1. ordered SrHf₀.₅Zr₀.₅O₃ (Pmma): GGA-PBE (remark: doubtful) hole conductivity effective mass (directional harmonic mean) 2.217 m_0
2. ZnMg₅Se₆ (Cmmm): r²SCAN hole conductivity effective mass (directional harmonic mean) 0.513 m_0
3. ordered BaHf₀.₅Zr₀.₅O₃ (P4/mmm), P = 1.5 GPa: GGA-PBEsol (remark: doubtful) hole conductivity effective mass (directional harmonic mean) 1.201 m_0
4. ordered Sn₀.₇₅Si₀.₂₅O₂ (C2/m), (001)-plane biaxial strain: +1%, cell clamped out of plane: r²SCAN hole conductivity effective mass (directional harmonic mean) 1.530 m_0, energy relative to the unstrained structure 3.131 meV atom⁻¹, mean in-plane stress (negative in compression) 5.119 GPa